DFT results

scandium indium antimonide (Sc2InSb) (space group I-4m2)
functional: r2SCAN meta-GGA
interband ε2 (0.5 eV): 17
interband ε2 (0.75 eV): 24
interband ε2 (1 eV): 23
interband ε2 (1.25 eV): 25
interband ε2 (1.5 eV): 25
interband ε2 (2 eV): 21

Y3RhIr2ZnIn2 (space group Amm2)
functional: r2SCAN meta-GGA
interband ε2 (0.5 eV): 105
interband ε2 (0.75 eV): 64
interband ε2 (1 eV): 32
interband ε2 (1.25 eV): 31
interband ε2 (1.5 eV): 27
interband ε2 (2 eV): 17

SrPtCu2 (space group Pmmn)
functional: r2SCAN meta-GGA
interband ε2 (0.5 eV): 47
interband ε2 (0.75 eV): 37
interband ε2 (1 eV): 33
interband ε2 (1.25 eV): 18
interband ε2 (1.5 eV): 17
interband ε2 (2 eV): 13

Y10Ge3As3 (space group P-62m)
functional: r2SCAN meta-GGA
interband ε2 (0.5 eV): 39
interband ε2 (0.75 eV): 24
interband ε2 (1 eV): 16
interband ε2 (1.25 eV): 11
interband ε2 (1.5 eV): 12
interband ε2 (2 eV): 15

Cu4AuZn3 (space group Pmma)
functional: r2SCAN meta-GGA
interband ε2 (0.5 eV): 117
interband ε2 (0.75 eV): 40
interband ε2 (1 eV): 22
interband ε2 (1.25 eV): 14
interband ε2 (1.5 eV): 10
interband ε2 (2 eV): 6.1

SrRhPdSb2 (space group P4/nmm)
functional: r2SCAN meta-GGA
interband ε2 (3 eV): 6.4
interband ε2 (5 eV): 7.2

BaPd5Sn3 intermetallic (space group Cmcm)
functional: r2SCAN meta-GGA
interband ε2 (3 eV): 7.8
interband ε2 (5 eV): 5.5

Ca4In5Sn2 intermetallic (space group P2/m)
functional: r2SCAN meta-GGA
interband ε2 (3 eV): 11
interband ε2 (5 eV): 4.7

MgNbNi2Sn2 intermetallic (space group R3m)
functional: r2SCAN meta-GGA
interband ε2 (0.5 eV): 19
interband ε2 (0.75 eV): 15
interband ε2 (1 eV): 11
interband ε2 (1.25 eV): 20
interband ε2 (1.5 eV): 18
interband ε2 (2 eV): 18

Zr6Ni2N (space group C2/m)
functional: r2SCAN meta-GGA
interband ε2 (0.5 eV): 67
interband ε2 (0.75 eV): 51
interband ε2 (1 eV): 41
interband ε2 (1.25 eV): 37
interband ε2 (1.5 eV): 29
interband ε2 (2 eV): 21

strontium nitride (Sr2N) (space group P-3m1)
functional: r2SCAN+rVV10
interband ε2 (0.5 eV): 0.00
interband ε2 (0.75 eV): 0.00
interband ε2 (1 eV): 0.00
interband ε2 (1.25 eV): 0.00
interband ε2 (1.5 eV): 0.60
interband ε2 (2 eV): 3.5

RhCu2Au intermetallic (space group P4/mmm)
functional: r2SCAN meta-GGA
interband ε2 (3 eV): 11
interband ε2 (5 eV): 5.5

Ag3Au4Al intermetallic (space group P4/mmm)
functional: r2SCAN meta-GGA
interband ε2 (0.5 eV): 92
interband ε2 (0.75 eV): 51
interband ε2 (1 eV): 30
interband ε2 (1.25 eV): 17
interband ε2 (1.5 eV): 17
interband ε2 (2 eV): 9.9

La2IrAu intermetallic (space group P21/m)
functional: r2SCAN meta-GGA
interband ε2 (3 eV): 16
interband ε2 (5 eV): 8.8

yttrium gold sulfide (Y4AuS3) (space group Cmmm)
functional: r2SCAN meta-GGA
interband ε2 (3 eV): 5.0
interband ε2 (5 eV): 4.9

LaRhIr intermetallic (space group Imma)
functional: r2SCAN meta-GGA
interband ε2 (3 eV): 17
interband ε2 (5 eV): 9.8

neodymium rhodium germanide (NdRhGe2) (space group Cmcm)
functional: r2SCAN meta-GGA
interband ε2 (0.5 eV): 33
interband ε2 (0.75 eV): 25
interband ε2 (1 eV): 21
interband ε2 (1.25 eV): 18
interband ε2 (1.5 eV): 17
interband ε2 (2 eV): 14

HgGaSbTe (space group R3m)
functional: r2SCAN+rVV10
interband ε2 (3 eV): 11
interband ε2 (5 eV): 8.0

V2NiAu (space group P4/mmm)
functional: r2SCAN meta-GGA
interband ε2 (3 eV): 21
interband ε2 (5 eV): 5.9

barium indium fluoride (BaIn4F12) (space group Im-3m)
functional: r2SCAN meta-GGA
interband ε2 (0.5 eV): 9.5
interband ε2 (0.75 eV): 2.1
interband ε2 (1 eV): 0.72
interband ε2 (1.25 eV): 0.34
interband ε2 (1.5 eV): 0.18
interband ε2 (2 eV): 0.07

barium gallium germanide (Ba2Ga3Ge5) (space group P-4m2)
functional: r2SCAN meta-GGA
interband ε2 (0.5 eV): 42
interband ε2 (0.75 eV): 33
interband ε2 (1 eV): 27
interband ε2 (1.25 eV): 24
interband ε2 (1.5 eV): 20
interband ε2 (2 eV): 23

NbAu intermetallic (space group Cmme)
functional: r2SCAN meta-GGA
interband ε2 (3 eV): 15
interband ε2 (5 eV): 9.9

tantalum nickel phosphide (Ta2NiP) (space group P21/m)
functional: r2SCAN meta-GGA
interband ε2 (3 eV): 16
interband ε2 (5 eV): 12

europium copper germanide (EuCu2Ge2) (space group I4/mmm)
functional: r2SCAN meta-GGA
interband ε2 (3 eV): 11
interband ε2 (5 eV): 8.4